DFT results

Calculations on C15 NbCo2 (Fd-3m) with HISS yield a density of states within about 0.4 eV of the Fermi energy of 0.696 states/eV per atom. Calculations on Sb_{Si} in SrAl3Si (I4mm) (sublattice concentration 1/5) with r²SCAN+SOC yield a density of states within about 0.4 eV of the Fermi energy of 0.389 states/eV per atom. Calculations on YAlCO (R-3m) with r²SCAN+D3(BJ)-ATM yield an effective mass of electrons of 0.39 m0. Calculations on SrRhGa3 (I4mm) with HSE06 yield a density of states within about 0.4 eV of the Fermi energy of 0.414 states/eV per atom. Calculations on Mg2Zn2Se3Te (Cm) with LDA yield a calculated bandgap of 1.25 eV. With PBEsol, we obtain for CrAu4 (I4/m) a net magnetization of 0.73 μB/atom. Calculations on YNi2Sb2 (P4/nmm) with r2SCAN yield a density of states within about 0.2 eV of the Fermi energy of 0.398 states/eV per atom. Calculations on a (100) slab of LaCoGe3 (I4mm) (8.6 Å thin film) with PBEsol yield a density of states within about 0.2 eV of the Fermi energy of 0.580 states/eV per atom. Calculations on a nanosheet of Hf2TaSe6 (R-3) (4L) with vdW-DF-C09 yield a vacuum work function of 5.08 eV. Calculations on Ba2CaRuO6 (I4/m) with MS1 (remark: not the ground state) yield a density of states within about 0.4 eV of the Fermi energy of 0.338 states/eV per atom, a spin polarization P close to the Fermi level of 96.29 % and a largest single-site spin moment (m_max) of 1.359 μB. With r2SCAN, we obtain for a (001) slab of V5Al2 (C2/m) (13.2 Å thin film) a surface formation energy of 2.65 J m-2. With PBEsol, we obtain for Y3Ru2Ge4 (C2/m) (remark: without LO-TO splitting) a top zone-centre optical mode of 291 1/cm.